Computed values

When NaBe₄As₃ in P4/mmm, no. 123 is calculated with DFT-LDA (remark: doubtful: it includes the strain energy of another functional's geometry), the formation energy from the elements is -0.2 eV per atom.
When TiIrRhSn in I-4m2, no. 119 is calculated with SevenNet-0 (machine-learned potential), the formation energy from the elements is -0.7 eV per atom.